C₁₃H₁₃N₃O₅ (space group P1̄, triclinic) by r2SCAN+rVV10 → electron density of states mass 16 m_e, effective density of conduction states at 300 K 1.6e+21 per cm³, distance to the next conduction band 0.18 eV, hole mass 8.1 m_e, hole density of states mass 8.1 m_e, effective density of valence states at 300 K 5.8e+20 per cm³
LiCa₃SbO₆ (space group R3̄c, rhombohedral) by r²SCAN → electron density of states mass 0.46 m_e, effective density of conduction states at 300 K 7.9e+18 per cm³, distance to the next conduction band 1.19 eV, hole mass 3.4 m_e, hole density of states mass 8.6 m_e, effective density of valence states at 300 K 6.4e+20 per cm³